First-principles data

Q: What does HSE06 on r2SCAN geometries give for an O atom (neighbours Ga at 1.81 Å (which has 4 O), Zn at 1.88 Å (4 O), Zn at 2.05 Å (4 O); 2.63 Å from the defect) at an O vacancy (charge +2; the missing O was bonded to 2 In and 1 Ga; nearest metals In at 2.3 Å, Ga at 2.7 Å, In at 2.8 Å, Ga at 3.1 Å and Ga at 3.3 Å) in amorphous In-Ga-Zn-O (In:Ga:Zn = 1:4:1) (remark: such values missed their lab check; a learned potential made the glass)?
A: The ¹⁷O NMR quadrupolar coupling parameter C_Q is -5.31 MHz and the EFG asymmetry parameter η is 0.71.